{"formula": "HfMoN2", "sg": "P-6m2", "case": "+0.5% biaxial strain in the (11-20) plane", "xc": "DFT-PBEsol", "computed band gap [eV]": 0.00}
{"formula": "Pb4SnS4Te", "sg": "R3m", "xc": "HSE03", "computed band gap [eV]": 0.49}